DFT results

Crystal & Case & Theory & Shorter forming-or-breaking Ru-C distance at the TS [Å] & Reacting Ru-C distance at the transition state (longer of two) [Å] & Reacting Ru–Ru distance in the transition state [Å] \\
\hline
clean Ru(0001) surface & reaction Ru(tmm)(CO)3 → Ru(tmm)(CO)2* + CO* (Ru(tmm)(CO)3 = tricarbonyl(trimethylenemethane)ruthenium) at a full inhibitor layer of N,N-dimethylaniline (bound by PhNMe2 → C8H10N* + ½ H2; 1.9 per nm²), less one molecule per cell,, 1.57 nm² cell & r²SCAN+rVV10 & 1.87 & 2.88 & 2.80 \\